| crystal | case | functional | remark | result |
|---|---|---|---|---|
| gallium zinc oxide (amorphous, 1 Ga per 2 Zn) | O atom (bonded to 2 Ga and 2 Zn; 2.69 Å from the defect) at an O vacancy (charge +2; the missing O was bonded to 1 Ga and 3 Zn; nearest metals Zn at 2.1 Å, Ga at 2.3 Å, Zn at 2.5 Å, Zn at 2.7 Å and Zn at 2.9 Å) | DFT-r2SCAN | not checked against measurements; a learned potential made the glass; includes a lasting rearrangement of the glass; without the cell's charged background, about 0.2 eV higher per unit of positive charge; with the core hole its sign may differ | O 1s BE shift (initial state only) vs. mean O BE of the defect-free film 1.16 eV; defect-induced initial-state shift in the O 1s binding energy of the same atom 0.34 eV |
| amorphous In-Zn oxide (In:Zn = 1:2) | O atom (bonded to 2 In and 2 Zn; to 2 In and 1 Zn without the defect; 3.38 Å from the defect) at an O vacancy (charge +2; the missing O was bonded to 2 In and 2 Zn; nearest metals In at 2.4 Å, In at 2.4 Å, Zn at 2.5 Å, Zn at 2.5 Å and Zn at 2.8 Å) | DFT-r2SCAN | not checked against measurements; a learned potential made the glass; includes a lasting rearrangement of the glass; without the cell's charged background, about 0.2 eV higher per unit of positive charge; with the core hole its sign may differ | O 1s BE shift (initial state only) vs. mean O BE of the defect-free film 0.19 eV; defect-induced initial-state shift in the O 1s binding energy of the same atom 0.42 eV |
| indium zinc oxide (amorphous, 1 In per 3 Zn) | O atom (bonded to 1 In and 3 Zn; 3.40 Å from the defect) at an O vacancy with one H 3.2 Å away (charge -1; as H on metal; the missing O was bonded to 4 Zn; the metals nearest to the vacant site are Zn at 1.5 Å, Zn at 1.6 Å, Zn at 2.0 Å, Zn at 2.7 Å and Zn at 3.2 Å) | DFT-r2SCAN | not checked against measurements; a learned potential made the glass; it may ionize in a larger cell; metals trap two of the electrons, and in HSE06 such forms are almost never as stable as charge +1; without the cell's charged background, about 0.2 eV higher per unit of positive charge; with the core hole its sign may differ | O 1s BE shift (initial state only) vs. mean O BE of the defect-free film -0.20 eV; defect-induced initial-state shift in the O 1s binding energy of the same atom -0.20 eV |
| amorphous mixed oxide of indium, gallium and zinc in the atomic proportions 1:3:6 | O atom (bonded to 1 Ga and 2 Zn; 3.61 Å from the defect) at interstitial H (charge -1; as a hydroxyl; nearest metals Zn at 2.4 Å, Ga at 2.4 Å, Ga at 2.6 Å, Ga at 2.8 Å and Zn at 3.1 Å) | DFT-r2SCAN | not checked against measurements; a learned potential made the glass; metals trap two of the electrons, and in HSE06 such forms are almost never as stable as charge +1; without the cell's charged background, about 0.2 eV higher per unit of positive charge; with the core hole its sign may differ | O 1s BE shift (initial state only) vs. mean O BE of the defect-free film -0.20 eV; defect-induced initial-state shift in the O 1s binding energy of the same atom 0.20 eV |
| amorphous mixed oxide of indium, gallium and zinc in the atomic proportions 3:1:2 | O atom (bonded to 1 In, 1 Ga and 1 Zn; 2.51 Å from the defect) at interstitial H (charge +1; as a hydroxyl; nearest metals Zn at 2.4 Å, Zn at 2.5 Å, Zn at 2.7 Å, Zn at 2.8 Å and Ga at 3.1 Å) | DFT-r2SCAN | not checked against measurements; a learned potential made the glass; without the cell's charged background, about 0.2 eV higher per unit of positive charge; with the core hole its sign may differ | O 1s BE shift (initial state only) vs. mean O BE of the defect-free film 0.15 eV; defect-induced initial-state shift in the O 1s binding energy of the same atom 0.01 eV |
| amorphous In-Ga-Zn oxide (In:Ga:Zn = 3:2:1) | O atom (bonded to 2 In and 2 Zn; to 3 In and 1 Zn without the defect; 2.80 Å from the defect) at interstitial H (charge -1; as a hydroxyl; nearest metals Ga at 2.3 Å, Zn at 2.6 Å, In at 2.7 Å, Ga at 2.7 Å and Ga at 3.0 Å) | DFT-r2SCAN | not checked against measurements; a learned potential made the glass; it may ionize in a larger cell; metals trap two of the electrons, and in HSE06 such forms are almost never as stable as charge +1; without the cell's charged background, about 0.2 eV higher per unit of positive charge; with the core hole its sign may differ | O 1s BE shift (initial state only) vs. mean O BE of the defect-free film -0.50 eV; defect-induced initial-state shift in the O 1s binding energy of the same atom -0.89 eV |
| amorphous mixed oxide of indium, gallium and zinc in the atomic proportions 1:1:2 | O atom (neighbours Zn at 1.93 Å (which has 4 O), Zn at 1.96 Å (4 O), In at 2.03 Å (5 O); 3.91 Å from the defect) at an O vacancy holding one H (charge +1; as H on metal; the missing O was bonded to 1 In and 2 Zn; nearest metals Zn at 1.9 Å, Zn at 1.9 Å, In at 2.8 Å, Ga at 3.2 Å and Ga at 3.4 Å) | DFT-r2SCAN | not checked against measurements; a learned potential made the glass; without the cell's charged background, about 0.2 eV higher per unit of positive charge; with the core hole its sign may differ | O 1s BE shift (initial state only) vs. mean O BE of the defect-free film 0.02 eV; defect-induced initial-state shift in the O 1s binding energy of the same atom 0.27 eV |
| amorphous In-Ga-Zn oxide (In:Ga:Zn = 2:1:3) | O atom (neighbours Ga at 1.86 Å (which has 4 O), Zn at 1.98 Å (4 O), Zn at 2.06 Å (4 O), In at 2.25 Å (6 O)), defect-free, quenched sample 6 | DFT-r2SCAN | not checked against measurements; a learned potential made the glass | O 1s BE shift (initial state only) vs. mean O BE of the defect-free film 0.47 eV |
| indium gallium oxide (amorphous, 1 In per 2 Ga) | O atom (bonded to 3 In and 1 Ga; 3.18 Å from the defect) at interstitial H (charge -1; as H on metal; nearest metals Ga at 1.6 Å, Ga at 2.0 Å, Ga at 2.9 Å, Ga at 3.0 Å and In at 3.1 Å) | DFT-r2SCAN | not checked against measurements; a learned potential made the glass; usually not the lowest form at this charge; without the cell's charged background, about 0.2 eV higher per unit of positive charge; with the core hole its sign may differ | O 1s BE shift (initial state only) vs. mean O BE of the defect-free film -0.31 eV; defect-induced initial-state shift in the O 1s binding energy of the same atom -0.08 eV |
| indium zinc oxide (amorphous, 2 In per 1 Zn) | O atom (bonded to 2 In and 2 Zn; 3.57 Å from the defect) at interstitial H (charge -1; as a hydroxyl; nearest metals In at 2.6 Å, In at 2.8 Å, In at 2.8 Å, In at 2.8 Å and In at 3.2 Å) | DFT-r2SCAN | not checked against measurements; a learned potential made the glass; it may ionize in a larger cell; metals trap two of the electrons, and in HSE06 such forms are almost never as stable as charge +1; includes a lasting rearrangement of the glass; without the cell's charged background, about 0.2 eV higher per unit of positive charge; with the core hole its sign may differ | O 1s BE shift (initial state only) vs. mean O BE of the defect-free film -0.32 eV; defect-induced initial-state shift in the O 1s binding energy of the same atom -0.18 eV |
| amorphous Ga-Zn oxide (Ga:Zn = 5:1) | O atom (bonded to 3 Ga; 3.81 Å from the defect) at interstitial H (charge -1; as a hydroxyl; nearest metals Ga at 2.4 Å, Ga at 2.5 Å, Ga at 2.5 Å, Ga at 2.6 Å and Zn at 2.6 Å) | DFT-r2SCAN | not checked against measurements; a learned potential made the glass; metals trap two of the electrons; includes a lasting rearrangement of the glass; without the cell's charged background, about 0.2 eV higher per unit of positive charge; with the core hole its sign may differ | O 1s BE shift (initial state only) vs. mean O BE of the defect-free film 0.05 eV; defect-induced initial-state shift in the O 1s binding energy of the same atom 0.12 eV |
| gallium zinc oxide (amorphous, 1 Ga per 5 Zn) | O atom (bonded to 1 Ga and 3 Zn; 3.43 Å from the defect) at interstitial H (charge +1; as a hydroxyl; nearest metals Zn at 2.4 Å, Zn at 2.5 Å, Zn at 2.6 Å, Zn at 2.8 Å and Zn at 2.8 Å) | DFT-r2SCAN | not checked against measurements; a learned potential made the glass; without the cell's charged background, about 0.2 eV higher per unit of positive charge; with the core hole its sign may differ | O 1s BE shift (initial state only) vs. mean O BE of the defect-free film 0.21 eV; defect-induced initial-state shift in the O 1s binding energy of the same atom -0.01 eV |
| gallium zinc oxide (amorphous, 2 Ga per 1 Zn) | O atom (bonded to 2 Ga and 1 Zn; 3.81 Å from the defect) at interstitial H (charge -1; as a hydroxyl; nearest metals Ga at 2.3 Å, Zn at 2.5 Å, Ga at 2.7 Å, Zn at 2.8 Å and Ga at 2.9 Å) | DFT-r2SCAN | not checked against measurements; a learned potential made the glass; metals trap two of the electrons; without the cell's charged background, about 0.2 eV higher per unit of positive charge; with the core hole its sign may differ | O 1s BE shift (initial state only) vs. mean O BE of the defect-free film -0.08 eV; defect-induced initial-state shift in the O 1s binding energy of the same atom 0.19 eV |
| gallium zinc oxide (amorphous, 1 Ga per 1 Zn) | O atom (bonded to 1 Ga and 3 Zn; 3.99 Å from the defect) at an O vacancy holding one H (charge -1; as H on metal; the missing O was bonded to 1 Ga and 2 Zn; nearest metals Zn at 1.5 Å, Zn at 2.1 Å, Ga at 2.7 Å, Ga at 2.9 Å and Ga at 3.4 Å) | DFT-r2SCAN | not checked against measurements; a learned potential made the glass; metals trap two of the electrons; without the cell's charged background, about 0.2 eV higher per unit of positive charge; with the core hole its sign may differ | O 1s BE shift (initial state only) vs. mean O BE of the defect-free film -0.11 eV; defect-induced initial-state shift in the O 1s binding energy of the same atom 0.05 eV |
| amorphous In-Zn oxide (In:Zn = 5:1) | O atom (bonded to 3 In; 3.42 Å from the defect) at interstitial H (charge -1; as a hydroxyl; nearest metals Zn at 2.5 Å, Zn at 2.6 Å, In at 2.7 Å, In at 2.7 Å and In at 2.8 Å) | DFT-r2SCAN | not checked against measurements; a learned potential made the glass; it may ionize in a larger cell; metals trap two of the electrons, and in HSE06 such forms are almost never as stable as charge +1; without the cell's charged background, about 0.2 eV higher per unit of positive charge; with the core hole its sign may differ | O 1s BE shift (initial state only) vs. mean O BE of the defect-free film -0.46 eV; defect-induced initial-state shift in the O 1s binding energy of the same atom 0.03 eV |
| amorphous mixed oxide of indium, gallium and zinc in the atomic proportions 5:1:3 | interstitial H (charge -1) | DFT-r2SCAN | not checked against measurements; a learned potential made the glass; without the cell's charged background, about 0.2 eV higher per unit of positive charge; with the core hole its sign may differ; some sites include a lasting rearrangement of the glass; most sites probably have a lower form | mean of 24 per-site averages of the initial-state O 1s XPS binding energy shift for oxygen within 4 Å of the defect, with respect to the same atoms in its absence -0.10 eV; initial-state ΔEB(O 1s) (mean for the defect's O neighbors within 4 Å, referenced to the same atoms in the defect-free cell, lowest of 24 sites) -0.27 eV; O 1s core-level shift ΔEB in the initial-state approximation, averaged over all O within 4 Å of the defect and referenced to those atoms without the defect (highest value among 24 sites) 0.05 eV |